Relaxed structures from a DFT study of the etch step CH3Cl(g) → CH3 (on 1 Al) + Cl (on 1 Al and 2 Ni) (CH3Cl breaking its C-Cl bond) on bare NiAl(110)

They can include metastable forms and reference structures, such as a clean host or a free molecule. Learned potentials proposed many of the starting structures, and made any amorphous part.

A slab (Al32CClH3Ni32), relaxed in r2SCAN+rVV10 with the first 32 atoms held:
69
Lattice="11.4299 0 0 -5.7149 8.0822 0 0 0 25" pbc="T T F"
Al 1.429 0 6
Al 4.286 0 6
Al 7.144 0 6
Al 10.001 0 6
Ni 0 2.021 6
Ni 2.857 2.021 6
Ni 5.715 2.021 6
Ni 8.572 2.021 6
Al -1.429 4.041 6
Al 1.429 4.041 6
Al 4.286 4.041 6
Al 7.144 4.041 6
Ni -2.857 6.062 6
Ni 0 6.062 6
Ni 2.857 6.062 6
Ni 5.715 6.062 6
Ni 0 0 8.021
Ni 2.857 0 8.021
Ni 5.715 0 8.021
Ni 8.572 0 8.021
Al -1.429 2.021 8.021
Al 1.429 2.021 8.021
Al 4.286 2.021 8.021
Al 7.144 2.021 8.021
Ni -2.857 4.041 8.021
Ni 0 4.041 8.021
Ni 2.858 4.041 8.021
Ni 5.715 4.041 8.021
Al -4.286 6.062 8.021
Al -1.429 6.062 8.021
Al 1.429 6.062 8.021
Al 4.286 6.062 8.021
Al 4.287 -0.001 10.041
Al 10.001 0.003 10.036
Ni 0.002 2.021 10.007
Ni 2.857 2.018 10.009
Ni 5.716 2.019 10.009
Ni 8.57 2.022 10.008
Al -1.429 4.042 10.038
Al 1.428 4.042 10.034
Al 4.286 4.038 10.037
Al 7.145 4.043 10.034
Ni -2.858 6.062 10.009
Ni 0.001 6.062 10.009
Ni 2.866 6.061 10.023
Ni 5.706 6.062 10.023
Al -4.285 8.081 10.035
Al 1.427 8.081 10.035
Ni -0.001 0.001 11.934
Ni 2.855 0.003 11.943
Ni 5.719 0.003 11.944
Ni 8.572 0.001 11.935
Ni 0.003 4.043 11.94
Ni 2.856 4.042 11.931
Ni 5.717 4.042 11.931
Ni 8.57 4.043 11.94
Al -1.429 2.023 12.122
Al 1.427 2.021 12.132
Al 4.286 2.025 12.133
Al 7.146 2.022 12.132
Al -4.282 6.064 12.125
Al -1.428 6.063 12.128
Al 1.424 6.063 12.125
Al 4.286 6.063 12.203
Cl 4.286 5.902 14.974
H 10.887 0.004 15.12
H 3.384 8.08 15.099
C 4.275 7.615 15.513
H 4.262 7.608 16.598

A slab (Al32CClH3Ni32), relaxed in r2SCAN+rVV10 with the first 32 atoms held:
69
Lattice="11.4299 0 0 -5.7149 8.0822 0 0 0 25" pbc="T T F"
Al 1.429 0 6
Al 4.286 0 6
Al 7.144 0 6
Al 10.001 0 6
Ni 0 2.021 6
Ni 2.857 2.021 6
Ni 5.715 2.021 6
Ni 8.572 2.021 6
Al -1.429 4.041 6
Al 1.429 4.041 6
Al 4.286 4.041 6
Al 7.144 4.041 6
Ni -2.857 6.062 6
Ni 0 6.062 6
Ni 2.857 6.062 6
Ni 5.715 6.062 6
Ni 0 0 8.021
Ni 2.857 0 8.021
Ni 5.715 0 8.021
Ni 8.572 0 8.021
Al -1.429 2.021 8.021
Al 1.429 2.021 8.021
Al 4.286 2.021 8.021
Al 7.144 2.021 8.021
Ni -2.857 4.041 8.021
Ni 0 4.041 8.021
Ni 2.858 4.041 8.021
Ni 5.715 4.041 8.021
Al -4.286 6.062 8.021
Al -1.429 6.062 8.021
Al 1.429 6.062 8.021
Al 4.286 6.062 8.021
Al 1.429 0 10.039
Al 4.286 0 10.039
Al 7.143 0.001 10.038
Al 10.001 0 10.039
Ni -0.001 2.02 10.009
Ni 2.858 2.019 10.01
Ni 5.715 2.021 10.011
Ni 8.573 2.02 10.011
Al -1.429 4.041 10.037
Al 1.429 4.041 10.039
Al 4.286 4.041 10.038
Al 7.144 4.041 10.039
Ni -2.857 6.062 10.011
Ni -0.001 6.062 10.009
Ni 2.858 6.062 10.011
Ni 5.715 6.062 10.01
Ni 0 0 11.943
Ni 2.857 0.001 11.943
Ni 5.715 0.001 11.943
Ni 8.572 0 11.943
Ni -2.856 4.041 11.942
Ni -0.001 4.042 11.94
Ni 2.859 4.042 11.943
Ni 5.713 4.041 11.941
Al -1.428 2.02 12.133
Al 1.427 2.018 12.13
Al 4.287 2.02 12.134
Al 7.144 2.021 12.133
Al -4.286 6.061 12.132
Al -1.429 6.063 12.134
Al 1.427 6.066 12.131
Al 4.288 6.064 12.132
Cl 1.646 4.277 15.26
C 1.96 4.472 17.014
H 3.019 4.309 17.187
H 1.673 5.479 17.299
H 1.365 3.737 17.547

A slab (Al32CClH3Ni32), relaxed in r2SCAN+rVV10 with the first 32 atoms held:
69
Lattice="11.4299 0 0 -5.7149 8.0822 0 0 0 25" pbc="T T F"
Al 1.429 0 6
Al 4.286 0 6
Al 7.144 0 6
Al 10.001 0 6
Ni 0 2.021 6
Ni 2.857 2.021 6
Ni 5.715 2.021 6
Ni 8.572 2.021 6
Al -1.429 4.041 6
Al 1.429 4.041 6
Al 4.286 4.041 6
Al 7.144 4.041 6
Ni -2.857 6.062 6
Ni 0 6.062 6
Ni 2.857 6.062 6
Ni 5.715 6.062 6
Ni 0 0 8.021
Ni 2.857 0 8.021
Ni 5.715 0 8.021
Ni 8.572 0 8.021
Al -1.429 2.021 8.021
Al 1.429 2.021 8.021
Al 4.286 2.021 8.021
Al 7.144 2.021 8.021
Ni -2.857 4.041 8.021
Ni 0 4.041 8.021
Ni 2.858 4.041 8.021
Ni 5.715 4.041 8.021
Al -4.286 6.062 8.021
Al -1.429 6.062 8.021
Al 1.429 6.062 8.021
Al 4.286 6.062 8.021
Al 1.428 0 10.038
Al 4.287 0 10.038
Al 7.143 0 10.038
Al 10.001 0.001 10.038
Ni -0.001 2.021 10.007
Ni 2.858 2.019 10.013
Ni 5.716 2.022 10.006
Ni 8.572 2.02 10.012
Al -1.429 4.041 10.038
Al 1.434 4.041 10.047
Al 4.281 4.041 10.045
Al 7.144 4.041 10.037
Ni -2.857 6.062 10.012
Ni -0.001 6.061 10.008
Ni 2.856 6.063 10.012
Ni 5.717 6.061 10.005
Ni 0 0.001 11.943
Ni 2.858 0.001 11.942
Ni 5.714 -0.001 11.943
Ni 8.571 -0.001 11.943
Ni -0.002 4.041 11.941
Ni 5.717 4.042 11.941
Ni 8.571 4.041 11.943
Ni 2.859 4.041 11.973
Al -1.429 2.021 12.134
Al 1.421 2.015 12.125
Al 4.294 2.014 12.122
Al 7.142 2.021 12.133
Al -4.287 6.063 12.131
Al -1.429 6.061 12.134
Al 1.421 6.067 12.128
Al 4.293 6.07 12.116
H 5.267 4.167 14.796
Cl 2.953 4.013 15.23
C 4.666 4.204 15.704
H 4.774 5.166 16.197
H 4.927 3.39 16.373

A slab (Al32CClH3Ni32), relaxed in r2SCAN+rVV10 with the first 32 atoms held:
69
Lattice="11.4299 0 0 -5.7149 8.0822 0 0 0 25" pbc="T T F"
Al 1.429 0 6
Al 4.286 0 6
Al 7.144 0 6
Al 10.001 0 6
Ni 0 2.021 6
Ni 2.857 2.021 6
Ni 5.715 2.021 6
Ni 8.572 2.021 6
Al -1.429 4.041 6
Al 1.429 4.041 6
Al 4.286 4.041 6
Al 7.144 4.041 6
Ni -2.857 6.062 6
Ni 0 6.062 6
Ni 2.857 6.062 6
Ni 5.715 6.062 6
Ni 0 0 8.021
Ni 2.857 0 8.021
Ni 5.715 0 8.021
Ni 8.572 0 8.021
Al -1.429 2.021 8.021
Al 1.429 2.021 8.021
Al 4.286 2.021 8.021
Al 7.144 2.021 8.021
Ni -2.857 4.041 8.021
Ni 0 4.041 8.021
Ni 2.858 4.041 8.021
Ni 5.715 4.041 8.021
Al -4.286 6.062 8.021
Al -1.429 6.062 8.021
Al 1.429 6.062 8.021
Al 4.286 6.062 8.021
Al 1.42 0.009 10.011
Ni -0.006 2.024 10.012
Ni 5.715 2.015 10.038
Ni 8.576 2.013 9.994
Al 4.289 4.033 10.032
Al 7.145 4.029 10.034
Al -1.44 4.051 10.016
Ni 2.87 6.048 10.032
Ni -2.874 6.081 10.03
Ni -0.003 6.063 10.011
Ni 5.721 6.067 10.023
Al 1.441 8.071 10.019
Al 10.018 0.004 10.056
Ni 2.86 2.022 10.075
Al 1.436 4.055 10.051
Al -1.447 8.065 10.06
Ni -2.835 4.026 11.941
Ni -0.049 4.046 11.929
Ni 5.734 4.028 11.95
Ni 0.046 8.056 11.929
Ni 2.848 8.076 11.944
Ni 2.873 4.069 11.989
Ni -5.649 8.069 12.022
Ni -2.959 8.061 12.014
Al 4.326 1.898 12.085
Al 7.182 1.999 12.111
Al 9.973 2.018 12.097
Al 1.376 2.084 12.053
Al 1.417 6.049 12.137
Al 7.148 5.964 12.073
Al -1.428 6.069 12.128
Al 4.295 6.128 12.066
C 1.476 0.674 13.676
Cl 4.071 3.267 13.916
H 2.366 0.115 14.024
H 0.594 0.143 14.072
H 1.511 1.628 14.227
